First-principles data

Task: estimate the RPBE ΔSCF on r2SCAN+rVV10 geometries result for a surface Rh atom (bonded to 9 Rh, and to C of the adsorbate; 0.1 Å above the adsorbate-free surface's top heavy atom; one of 2 alike) beside reacted thiophene (rearranged) on uncovered (111) face of rhodium (at a coverage of 1.01/nm²) (remark: its lab check passed, but had no case like this; other products may be lower).
Answer: Rh 3d5/2 binding energy (referenced to the Fermi level, calibrated to one measured line) 307.04 eV and Rh 3d5/2 BE shift from the substrate signal -0.18 eV